| crystal | case | method | remark | C_Q(¹⁷O) [MHz] | EFG asymmetry parameter η |
|---|---|---|---|---|---|
| InGaZnO4 (amorphous, low density, 5.24 g/cm³) | O atom (neighbours Ga at 2.00 Å (which has 5 O), Zn at 2.03 Å (5 O), Zn at 2.08 Å (4 O), In at 2.10 Å (4 O); 2.91 Å from the defect) at an O vacancy (charge +2; the missing O was bonded to 1 In, 1 Ga and 1 Zn; nearest metals In at 2.6 Å, Zn at 2.9 Å and Zn at 3.4 Å) | HSE06 on r2SCAN geometries | such values missed their lab check; a learned potential made the glass; includes a lasting rearrangement of the glass | -2.46 | 0.53 |